crystal & space group & system & functional & remark & result \\
\hline
tetragonal Cu$_{4}$MnTe$_{4}$ & I$\bar{4}$2m, #121 & - & PET-OMat-S (machine-learned potential) & - & stiffness matrix element C44 19.42 GPa; Poisson's ratio (Voigt–Reuss–Hill average) 0.358; polycrystalline longitudinal sound velocity 3.378 km/s; polycrystalline shear wave velocity 1.586 km/s; θ$_{D}$^el 185.1 K \\
cubic Bi$_{5}$S$_{8}$ & F$\bar{4}$3m, #216 & neutral vacant bismuth site (Va$_{Bi}$) (6-fold site), supercell of 26 atoms & r2SCAN+SOC & - & DOS within ~0.4 eV of E$_{F}$ 0.549 states/eV per atom \\
trigonal YCuSe$_{2}$ & P3m1, #156 & - & HSE06 hybrid DFT & - & enthalpy of formation -1.47 eV/atom \\
tetragonal Cu$_{2}$MnGeSe$_{4}$ & I$\bar{4}$2m, #121 & substitutional silver on the copper site (Ag$_{Cu}$), 1 out of 8 & DFT-LDA & - & DOS within ~0.4 eV of E$_{F}$ 0.223 states/eV per atom; spin polarization near E$_{F}$ 13.85 %; total spin magnetic moment of the cell 19.08 Bohr magnetons; maximum local spin moment 4.436 Bohr magnetons \\
VCr4Al & P4/mmm & - & PBEsol+DMFT & - & maximum PM-phase persistent d-shell moment 0.520 Bohr magnetons; largest instantaneous d-shell magnetic moment 2.064 Bohr magnetons; quasiparticle mass enhancement 1.388 \\
monoclinic Mn$_{2}$GeBr$_{6}$ & C2/m, #12 & free-standing 2D crystal, number of layers: 1 & r2SCAN+rVV10 & - & CBM effective mass 1.31 m0 \\
RbNa2Au3Bi2 & R-3m & - & DFT (PBEsol) & - & average volume per atom 27.0 A^3/atom \\
GeNO2 & Pm & neutral Ge vacancy (site 1 of 2), 32-atom cell & B3LYP & doubtful & computed widest band gap in the vicinity of the Fermi level 2.679 eV \\
tetragonal CsLi$_{2}$Br$_{3}$ & P$\bar{4}$m2, #115 & substitutional selenium on the bromine site (Se$_{Br}$) (4-fold site), 1 out of 24 & r2SCAN+rVV10 & - & substitution energy E$_{sub}$ 3.06 eV \\
cubic TaNbMoRh & F$\bar{4}$3m, #216 & neutral vacant rhodium site (Va$_{Rh}$), supercell of 32 atoms & AM05 & - & DOS within ~0.4 eV of E$_{F}$ 0.852 states/eV per atom \\
monoclinic In$_{4}$Bi & C2/m, #12 & (001)-oriented surface, 5.5 Å slab & HSE06 hybrid DFT & doubtful & work function Φ 3.84 eV \\
tetragonal Na$_{2}$CdSiSe$_{4}$ & I$\bar{4}$, #82 & (100)-oriented surface, 16.7 Å slab & HSEsol & - & computed lowest direct bandgap 2.887 eV \\